DFT results

With vdW-DF, we obtain for As2CsRh2 in #139 a near-Fermi-level density of states (DOS, window half-width ≈ 0.2 eV) of 0.349 states/eV per atom.